Simulation summary

Within PET-OMat-S (machine-learned potential), Ti2Mo5Co (Pmmm) (+3% uniaxial strain along [100], other dimensions held) is found to have a strain energy per atom of 12.98 meV per atom and a σ_uniaxial (tensile > 0) of 8.855 GPa.

Within GGA-PBEsol, bismuth(III) oxide (P31c) (-1.2% isotropic strain within the (0001) plane) is found to have a strain energy per atom of 2.194 meV per atom and an avg. in-plane stress (+ = tension) of -1.807 GPa.

Mg2RuH6 (Fm-3m) (-2% uniaxial strain along [111]) was studied in GGA-PBEsol, where its strain energy per atom equals 1.617 meV per atom and its σ_uniaxial (tensile > 0) equals -2.878 GPa.

Within PET-OMat-S (machine-learned potential), NiAs-type PtSn (+2.25% isotropic strain within the (11-20) plane) is found to have a strain energy per atom of 10.02 meV per atom and an avg. in-plane stress (+ = tension) of 3.256 GPa.

Within SCAN+rVV10, rutile lead dioxide (-0.5% isotropic strain within the (110) plane) is found to have a strain energy per atom of 1.342 meV per atom and an avg. in-plane stress (+ = tension) of -2.056 GPa.

Ti2CuAl2 (R3m) (uniaxially strained by -2% along [0001]) was studied in PET-OMAD-S (machine-learned potential), where its strain energy per atom equals 3.473 meV per atom and its σ_uniaxial (tensile > 0) equals -3.558 GPa.

Within r²SCAN+rVV10, C2Cl2FNS (P212121) (+3.6% (001) biaxial strain, out-of-plane dimension fixed) is found to have a strain energy per atom of 2.869 meV per atom and an avg. in-plane stress (+ = tension) of 0.574 GPa.

CoAl2SO8 (Cmmm) (+1.6% isotropic strain within the (001) plane) was studied in HSE (remark: doubtful: two programs disagree under PBEsol), where its strain energy per atom equals 5.405 meV per atom.